Sr$_{3}$Ga$_{3}$Ge$_{2}$SbO$_{14}$ (space group P321), p-type carriers; HSE06 with spin–orbit coupling (remark: The holes are so heavy that they may hop rather than move in bands, which the calculation assumes); Seebeck coefficient S at T = 600 K and doping concentration 1e+18 cm⁻³ 822 μV K⁻¹; Seebeck coefficient S at T = 600 K and doping concentration 1e+19 cm⁻³ 624 μV K⁻¹; Seebeck coefficient S at T = 600 K and doping concentration 1e+20 cm⁻³ 425 μV K⁻¹; Seebeck coefficient S at T = 600 K and doping concentration 1e+21 cm⁻³ 225 μV K⁻¹